{"compound": "monoclinic HfO2(-111) hydroxylated to 2.3 bridged and 2.3 terminal OH groups/nm²", "system": "surface O atom (bonded to 2 H and Hf; donating an H bond to O; 0.1 Å above the adsorbate-free surface's top heavy atom) beside intact adsorbed HfBr4, coverage 0.76 per nm²", "method": "r²SCAN on r²SCAN+rVV10 geometries", "remark": "at best metastable, as a reacted form is lower; a bond of the surface opens", "Bader charge of O (ground state) [e]": -1.31, "Bader charge of O (with the core hole, counting its charge) [e]": -0.89}
{"compound": "amorphous SiO2 film surface with an areal OH density of 4.1/nm²", "system": "reaction O-H* + Mo(PhEt)2 → O-Mo(PhEt)(PhEt·H)* (Mo(PhEt)2 = bis(ethylbenzene)molybdenum) at a full inhibitor layer of (dimethylamino)trimethylsilane (bound by SiMe3(NMe2) + H* → SiC3H9* + C2H7N; 2.8 per nm²), 1.45 nm² cell", "method": "optB88-vdW//r²SCAN+rVV10", "remark": "not checked against measurements; a spectator ligand has slipped on or left its metal; one patch of a glass that a learned potential made; the slab has a lower form", "reaction energy (from the separated reactants to the adsorbed products) [eV]": 2.13}
{"compound": "an isolated pair of neutral Cr and I atoms", "system": "lowest electronic state found, relative to the separate atoms", "method": "scalar-relativistic LDA", "remark": "not checked against measurements", "interaction energy (0.7 Å apart) [eV]": 635.9, "interaction energy (0.8 Å apart) [eV]": 397.9, "interaction energy (0.9 Å apart) [eV]": 258.8, "interaction energy (1 Å apart) [eV]": 169.4, "interaction energy (1.1 Å apart) [eV]": 110.1, "interaction energy (1.2 Å apart) [eV]": 71.90}
{"compound": "bcc Mo(110) / 1 atomic plane of hcp Ti(0001) / bcc Mo(110) junction", "system": "listed from the bottom up, matched at 15:14:15 surface cells, strained by up to 0.9%, close-packed rows parallel", "method": "DFT (PBEsol)", "remark": "the same calculation in r2SCAN missed its lab check; an idealized interface; a layer is distorted or partly rebuilt", "work of adhesion (between the Ti and the upper Mo) [J/m²]": 5.38}
{"compound": "CCHCHCHCCHO_ads on iridium (211)", "method": "r²SCAN+rVV10//rev-vdW-DF2", "remark": "the same calculation in rev-vdW-DF2 missed its lab check", "formation energy (against CH4(g), H2O(g) and H2(g)) [eV]": 6.16}
{"compound": "α-aluminum oxide", "space_group": "R-3c", "system": "Ca-on-Al substitution", "method": "HSE06 hybrid DFT", "remark": "a lower state may be missing; a charge may not be stable; the carriers may be the host's own; the host's gap may be too narrow; not checked against measurements", "transition level above valence band (+1/0) [eV]": 0.88, "transition level below conduction band (+1/0) [eV]": 7.23}
{"compound": "gaseous MgBr2⁻", "system": "doublet, anion of: magnesium dibromide", "method": "ωB97X-D3(BJ)", "zero-point energy [eV]": 0.042}
{"compound": "Ca/Zr co-substituted wurtzite AlN with cation-site fractions of 8.33% Ca and 8.33% Zr", "system": "stress-free, one quasi-random Al40Ca4Zr4N48 cell, uniform polarization reversal through the layered hexagonal structure", "method": "HSE06 on r²SCAN+rVV10 geometries", "computed band gap (at the transition state) [eV]": 2.88}
{"compound": "monoclinic gallium(III) oxide", "system": "Cu at an interstitial site, charge +1, no free-carrier scattering, 1e20 defects/cm³, averaged over directions", "method": "HSE06 (partly with r²SCAN force constants) + T-matrix and Boltzmann transport", "remark": "the same calculation in r2SCAN missed its lab check on dopants that give free carriers; the defect's scattering is probably a little low", "lattice thermal conductivity at 300 K (with only the defect's force-constant change, as if it had no mass) [W/(m K)]": 14.4}
{"compound": "the aqueous cleavage of the Si-O bond of Si(CH3)(OH)2-OSi(OH)3 (a cluster model of a low-k organosilicate) by OH⁻", "system": "3 further explicit waters, etchant at 1 mol/L, associative path", "method": "PBE0-D3(BJ)/SMD//B3LYP-D4", "remark": "this method missed its lab check", "Gibbs energy of the reactant complex relative to the separated reactants (25 °C) [kJ/mol]": -25.5, "Gibbs energy of the first transition state relative to the separated reactants (Si-O forms and H transfer, 25 °C) [kJ/mol]": 37.0, "Gibbs energy of the intermediate relative to the separated reactants (adduct, 25 °C) [kJ/mol]": 23.3, "Gibbs energy of the second transition state relative to the separated reactants (Si-O breaks, 25 °C) [kJ/mol]": 40.0, "Gibbs energy of the product complex relative to the separated reactants (25 °C) [kJ/mol]": -12.5}
{"compound": "CO2* → CO* + O* on Mo(110) at a CO precoverage of 10.7 nm⁻²", "system": "1.12 nm² cell", "method": "rev-vdW-DF2", "remark": "this method missed its lab check on clean surfaces' barriers; any barrier to entering the layer is left out; the saddle is mainly another motion than the bond's breaking", "energy of the transition state relative to the gas-phase reactant [eV]": 0.19}
{"compound": "NH2O⁻-induced splitting of the Si–N bond of the water-solvated silicon nitride cluster SiF3-NHSiH3", "system": "3 further explicit waters, etchant at 1 mol/L, an alternative to the lowest path found, associative path", "method": "ωB97M-V/SMD//B3LYP-D4", "remark": "this method missed its lab check; rough, as a constrained structure stands in for a saddle; ωB97M-V's Si-N barriers are far below those from measured etch rates", "Gibbs energy barrier at 25 °C (largest rise from the reactants or any minimum reached first) [kJ/mol]": 37.6}
{"compound": "clean GaAs(110) surface", "system": "surface As atom (bonded to 3 Ga, and to Mo of the adsorbate; 0.3 Å below the adsorbate-free surface's top heavy atom) beside the adsorbed product of the step MoO2Cl2 → MoO2Cl* + Cl*, coverage 0.74 per nm²", "method": "r²SCAN ΔSCF on r²SCAN+rVV10 geometries", "remark": "its lab check passed, but had no case like this; the product may have lower forms", "core-level As 3d5/2 binding-energy shift (relative to the substrate's own line) [eV]": 0.52, "initial-state part of the As 3d5/2 shift (relative to the substrate's own line) [eV]": 0.47, "final-state (screening) part of the As 3d5/2 shift (relative to the substrate's own line) [eV]": 0.05}
{"compound": "the aqueous equilibrium [Cu(H2O)4]⁺ + CH5N ⇌ [Cu(CH5N)(H2O)3]⁺ + H2O", "system": "ligand, in any protonation state: methylamine", "method": "ωB97M-V/C-PCM//B3LYP-D4 with no outer waters", "remark": "the same calculation in ωB97M-V/SMD missed its lab check", "log10 of the binding constant at 25 °C": 6.3}
{"compound": "W(110) (clean surface)", "system": "reaction BuNH2 → C4H10N* + H* (by N-H scission; BuNH2 = butylamine), 1.13 nm² cell", "method": "RPBE//r²SCAN+rVV10", "remark": "not checked against measurements", "reaction energy (from the separated reactants to the adsorbed products) [eV]": -1.03}
{"compound": "gaseous FeBr", "system": "name: iron monobromide", "method": "binary-encounter-Bethe (BEB) theory on Hartree-Fock orbitals with an ωB97M-V threshold", "remark": "not checked against measurements; Hartree-Fock's electronic state may differ from DFT's; a ground state's spin is unsure", "total electron-impact ionization cross section at 8 eV [Å²]": 0.0266, "total electron-impact ionization cross section at 10 eV [Å²]": 0.400, "total electron-impact ionization cross section at 12 eV [Å²]": 1.11, "total electron-impact ionization cross section at 15 eV [Å²]": 2.64, "total electron-impact ionization cross section at 20 eV [Å²]": 4.56, "total electron-impact ionization cross section at 30 eV [Å²]": 6.67}
{"compound": "polar orthorhombic Hf0.5Zr0.5O2 doped with 6.25% Y (cation-site basis) with both compensating (1.56%) and uncompensated (1.56%) vacancies on the O sites", "system": "stress-free, one quasi-random Hf15Zr15Y2O62 cell", "method": "r²SCAN+rVV10", "effective coordination number of O": 3.4, "mean bond length of O [Å]": 2.138}
{"compound": "aqueous half-reaction [RuOF5]⁻ + 2 H⁺ + 2 e⁻ ⇌ [RuF5(H2O)]⁻", "method": "r²SCAN-D4/SMD//B3LYP-D4 with no outer waters", "remark": "the same calculation in ωB97M-V/SMD missed its lab check; the method's mean absolute error on like measurements is 0.26 V; a closed shell was kept, though an open one is lower", "standard reduction potential vs SHE [V]": 1.29}
{"compound": "gas-phase dissociation HfEt → Hf + C2H5", "method": "r²SCAN-D4//ωB97X-D3(BJ)", "remark": "not checked against measurements; an atom's spin-orbit lowering may be too small", "bond dissociation energy at 0 K [eV]": 2.61}
{"compound": "amorphous InGaZnO4", "system": "O atom (neighbours Ga at 1.89 Å (which has 4 O), Ga at 2.05 Å (5 O), In at 2.32 Å (5 O), In at 2.35 Å (5 O); 2.8 Å from the defect) at an O vacancy (charge 0; the missing O was bonded to 3 In and 1 Zn; nearest metals Zn at 1.6 Å, In at 1.6 Å, In at 2.3 Å, In at 2.5 Å and Ga at 3.6 Å)", "method": "LAK ΔSCF on r²SCAN geometries", "remark": "not checked against measurements; a learned potential made the glass", "core-level O 1s binding-energy shift (relative to its element's mean in the defect-free film) [eV]": 0.26}
{"compound": "CHOH on Cp-precovered Ru(0001) (1.9 Cp/nm²)", "system": "1.59 nm² cell", "method": "optB88-vdW//rev-vdW-DF2", "remark": "the same calculation in rev-vdW-DF2 missed its lab check on clean surfaces; an adsorbed state may be short-lived", "formation energy (against CH4(g), H2O(g) and H2(g)) [eV]": 1.21}
{"compound": "aqueous etch step in which HF2⁻ breaks the Si-O bond of the Ga-silicate cluster Si(OH)3-OGa(OH)2(H2O)", "system": "3 further explicit waters, etchant at 1 mol/L, associative path", "method": "ωB97M-V/SMD//B3LYP-D4", "remark": "this method missed its lab check; the metal has fewer neighbors than in many solids, so may react far more easily than its film; the metal may hold too few waters; forms with a further bridge, which can be much lower, were left out", "Gibbs energy barrier at 25 °C (largest rise from the reactants or any minimum reached first) [kJ/mol]": 37.4, "log10 of the Eyring rate per bond in s⁻¹ (25 °C, 1 mol/L of etchant)": 6.2}
{"compound": "the gas-phase dissociative ionization e⁻ + Mo(PhEt)(CO) → Mo(PhEt) + CO⁺ + 2 e⁻", "system": "PhEt: ethylbenzene", "method": "ωB97M-V//ωB97X-D3(BJ)", "remark": "not checked against measurements", "thermochemical threshold energy at 0 K [eV]": 16.06}
{"compound": "θ-CuAl2(001), Al-terminated: cyclo[CCH2CH2CHCHCH2CH2CH]* → cyclo[CCH2CH2CHCHCHCH2CH]* + H*", "method": "RPBE//rev-vdW-DF2", "activation barrier from the adsorbed reactant [eV]": 1.35}
{"compound": "reactant complex of the gas-phase reaction Ru(C2H5)Cp(CO) + SiH3NHSiH3 → RuH(N(SiH3)2)(C2H5)Cp(CO)", "system": "singlet; second reactant: a molecular model of an imide bridge; surface modeled: silicon nitride", "method": "ωB97X-D3(BJ)", "entropy at 298 K and 1 bar relative to the separated reactants [J/(mol K)]": -196.8, "total Hirshfeld charge on the first reactant's atoms [e]": -0.09}
{"compound": "bare Cu(111)", "system": "reaction [C2H5S]* + HfCp(NMe2)3 → NMe2* + [C2H5S]Hf(C5H5)(NMe2)2 (HfCp(NMe2)3 = (cyclopentadienyl)tris(dimethylamido)hafnium) at a full inhibitor layer of ethanethiol (bound by EtSH → C2H5S* + ½ H2; 6.1 per nm²), less one molecule per cell,, 1.48 nm² cell", "method": "rev-vdW-DF2//r²SCAN+rVV10", "remark": "not checked against measurements; from a constrained structure, not a true saddle", "transition-state energy (relative to the separated reactants) [eV]": 2.22, "activation barrier (from the adsorbed state) [eV]": 2.80}
{"compound": "Co(Me-amd) adsorbed on Al/Co-terminated CoAl(110)", "system": "Me-amd: N,N'-dimethylacetamidinate", "method": "optB88-vdW//rev-vdW-DF2", "remark": "the same calculation in rev-vdW-DF2 missed its lab check", "formation energy (against Co(s), CH4(g), NH3(g) and H2(g)) [eV]": 3.89}
{"compound": "InAl7N8", "space_group": "Cm", "system": "Na on In's site, an ordered alloy, with chemical potentials relative to the elements of -0.84 eV for Na and 0 eV for In", "method": "r²SCAN with HSE06 band edges + a polaron self-interaction correction", "remark": "not checked against measurements", "formation energy with Fermi level at valence band top (charge -1) [eV]": 6.05, "formation energy with Fermi level in mid gap [eV]": 3.79}
{"compound": "the gas-phase dissociative ionization e⁻ + CF3CF=CHF → CF3CCHF + F⁺ + 2 e⁻", "system": "parent molecule: (Z)-1,2,3,3,3-pentafluoropropene", "method": "B2GP-PLYP-D3(BJ)//ωB97X-D3(BJ)", "remark": "this method's mean absolute error is over its lab check's limit", "thermochemical threshold energy at 0 K [eV]": 22.52}
{"compound": "Mo5Ge3", "space_group": "I4/mcm", "system": "r2SCAN structure", "method": "HSE06 + Boltzmann transport with a constant mean free path", "remark": "the same calculation in r2SCAN missed its lab check", "apparent carrier density from the size of the mean Hall coefficient at 295 K [×10²² cm⁻³]": 2.21, "Hall mobility at 295 K per nm of mean free path [cm²/(V s)]": 1.57}
{"compound": "polar orthorhombic (Pca21) Hf0.5Zr0.5O2 with Gd on 6.25% of the cation sites and compensating vacancies on 1.56% of the O sites", "system": "(001) film at -2% biaxial strain, one quasi-random Hf15Zr15Gd2O63 cell", "method": "r²SCAN+rVV10", "effective coordination number of Gd": 6.4, "mean bond length of Gd [Å]": 2.279, "effective coordination number of Hf": 6.7, "mean bond length of Hf [Å]": 2.116, "effective coordination number of Zr": 6.6, "mean bond length of Zr [Å]": 2.126}
{"compound": "amorphous Si3N4 film surface with NH2 and NH site densities of 4.3 and 4.3 nm⁻², respectively", "system": "reaction N-H* + HfCp2Me2 → N-Hf(C5H5)Me2* + CpH (HfCp2Me2 = bis(cyclopentadienyl)dimethylhafnium), 1.16 nm² cell, gas at 10 Pa", "method": "transition-state theory on ωB97M-V//r²SCAN+rVV10", "remark": "r2SCAN+rVV10 missed its lab check on sticking probabilities; an approximate top, which may be no true saddle; its edge-sharing tetrahedra may be unusually reactive; one patch of a glass that a learned potential made; the slab has a lower form; with estimated vibrations", "log10 of the rate constant of the reaction from the adsorbed state in s⁻¹ (250 °C)": -8.3}